Calculations on Yb<sub>3</sub>Si<sub>5</sub>(10-10)/SrIn<sub>2</sub>P<sub>2</sub>(0001) with r2SCAN+rVV10 (remark: this method failed a lab check: work of separation) yield a work per unit area to separate the interface into two free surfaces of 1.88 J m⁻².